Calculated properties

Calculations on a nearest-neighbor Cl_O–O_i pair in sapphire (alumina) (charge -1, atom: Cl with 4 Al at 2.12 to 2.44 Å and 6 O at 2.56 to 2.72 Å, part of the defect) with HSE06 ΔSCF on r²SCAN geometries (remark: such values missed their lab check, which had only other elements) yield a Cl 2p core-level binding energy shift relative to substitutional Cl on the O site in charge state +1 of -1.03 eV.